DFT results

monoclinic Ca2MgNi2 (space group C2/c, No. 15) was studied in r2SCAN, where its theoretical energy gap equals 0.00 eV.
Within r2SCAN, tetragonal Rb2SrOs2O7 (space group I4/mmm, No. 139) is found to have a ⟨μ_spin(Os)⟩ including induced moments of 2.42 μB.